Computed values

Pb3SiO5 [P2_1] by r2SCAN → hydrogenic acceptor binding energy 97.7 meV, acceptor Bohr radius 4.2 Å, Eb (hydrogenic donor) 39.4 meV, effective donor Bohr radius aD 9.7 Å, total (electronic + ionic) dielectric constant ε0 for screening of a point charge 18.8
MgIn2Se2S2 [Imma] by r2SCAN+rVV10 → hydrogenic acceptor binding energy 99.5 meV, acceptor Bohr radius 5.1 Å, Eb (hydrogenic donor) 8.9 meV, effective donor Bohr radius aD 57.9 Å, total (electronic + ionic) dielectric constant ε0 for screening of a point charge 13.9
TiGeO3 [R-3] by r2SCAN → hydrogenic acceptor binding energy 27.5 meV, acceptor Bohr radius 13.0 Å, total (electronic + ionic) dielectric constant ε0 for screening of a point charge 20.8
Li3InTe3 [Cmc2_1] by r2SCAN+rVV10 → hydrogenic acceptor binding energy 130.33 meV, acceptor Bohr radius 5.2 Å, total (electronic + ionic) dielectric constant ε0 for screening of a point charge 10.3
Tl2PbZrS4 [C2/c] by r2SCAN+rVV10 → hydrogenic acceptor binding energy 5.3 meV, acceptor Bohr radius 38.3 Å, Eb (hydrogenic donor) 4.5 meV, effective donor Bohr radius aD 46.0 Å, total (electronic + ionic) dielectric constant ε0 for screening of a point charge 35.0
Sn4SF6 [R3] by r2SCAN+rVV10 → hydrogenic acceptor binding energy 68.1 meV, acceptor Bohr radius 5.4 Å, Eb (hydrogenic donor) 48.9 meV, effective donor Bohr radius aD 7.3 Å, total (electronic + ionic) dielectric constant ε0 for screening of a point charge 21.2
Ag2Al2Te3S [C2] by r2SCAN+rVV10 → hydrogenic acceptor binding energy 90.3 meV, acceptor Bohr radius 8.3 Å, Eb (hydrogenic donor) 30.4 meV, effective donor Bohr radius aD 25.7 Å, total (electronic + ionic) dielectric constant ε0 for screening of a point charge 9.2